First-principles data

Crystal	Space group	Case	Method	Remark	Result
4H-SiC	P63mc	Be on Si's site, 4H polytype, charge 0, spin 1, on the hexagonal site of Si, about Cs symmetry, nucleus: Si with 4 C at 1.87 to 1.90 Å, 1.87 Å from the atom with the most spin, mean of 2 alike, the lower in isotropic coupling's size of 2 such	hybrid DFT (HSE06)	-	Voronoi spin population of the atom 0.007 electrons; PAW-sphere s spin population of the atom -0.002 electrons; p-orbital spin population in the atom's PAW sphere -0.002 electrons; integrated d spin density inside the atomic PAW sphere 0.009 electrons
bare CoSi2(111), ending in a Si-Co-Si trilayer	-	ordered monolayer of the phosphonic acid C4H11O3P (R-PO(OH)2 → RPO3H* + ½ H2, R = butyl), surface density 3.28 molecules per nm², 2 in each cell	BEEF-vdW on rev-vdW-DF2 geometries	not checked against measurements; a proton has passed between the heads, so the equation gives their average form; includes a rearrangement of the surface	energy of reaction per attached molecule starting from the unfunctionalised substrate and the gas (negative if downhill) -1.90 eV
α-aluminum oxide	-	(Ge_Al–N_O) defect complex, charge +1, spin 1/2, about C1 symmetry, nucleus: Al with 5 O at 1.86 to 1.98 Å and 1 N at 1.92 Å, 1.92 Å from the atom with the most spin	r²SCAN on HSE06 geometries	-	quadrupole coupling constant C_Q(²⁷Al) -3.98 MHz; Voronoi spin population of the atom -0.002 electrons
OH adsorbed on amorphous Si3N4 with 4.3 F and 4.3 NH per nm²	-	coverage 0.86 per nm², intact	ωB97M-V//r²SCAN+rVV10	not checked against measurements; one small patch, and a learned potential made the glass; the surface is metastable, as it has a lower form; a bond of the surface opens	energy of adsorption, negative when adsorption is favorable -2.68 eV